Crystal & System & Functional & Remark & Indium 3d core-level binding energy minus its mean value in the film without defects [eV] \\
\hline
a-InGaZnO (In:Ga:Zn = 1:4:1) & In atom (neighbours O at 2.03, 2.06, 2.08, 2.11 and 2.36 Å; nearest metal Ga at 3.05 Å), defect-free, quenched sample 3 & r2SCAN ΔSCF & not checked against measurements; a learned potential made the glass & -0.43 \\